DFT results

formula, functional, result
"tantalum-doped WSe2 with a dopant concentration of 10^20.7 cm⁻³, grown at 1100 °C and anion share 0.6", VASP (PBEsol with hybrid band edges), log10 of the hole concentration in cm⁻³ 20.70; log₁₀ solid solubility (cm⁻³) 20.84; solute supersaturation Δμ -0.0928 eV
"GaAs with 45% AlAs, doped with 10^19.1 cm⁻³ Zn, grown at 520 °C with anion share 0.5 and 10^−3 bar of hydrogen, annealed at 350 °C", VASP (PBEsol), log10 of the hole concentration in cm⁻³ 19.10; acceptor ionisation energy 0.0422 eV; solute supersaturation Δμ -0.213 eV